1. TiRu2Al (space group No. 225), on the lattice of TiNi2Al: DFT-PBEsol bulk modulus B 344 GPa
2. TiInN2 (space group No. 123), on the lattice of HfTiN2: PET-OMat-S (machine-learned potential) bulk modulus B 260 GPa
3. PdIr3SiGe3 (space group No. 6): MACE-MPA-0 (machine-learned potential) bulk modulus B 164 GPa
4. Al2PAs (space group P-4m2): DFT (LDA) bulk modulus B 81 GPa
5. AlBiSc2O6 (space group No. 155): MACE-MPA-0 (machine-learned potential) bulk modulus B 135 GPa
6. K2Ca2AsSb (space group No. 99): DFT-PBEsol bulk modulus B 21 GPa
7. Ti2C (space group Fd-3m): GFN1-xTB (tight binding) bulk modulus B 206 GPa
8. ZrTi3Si4 (space group No. 6): PET-OMAD-S (machine-learned potential) bulk modulus B 143 GPa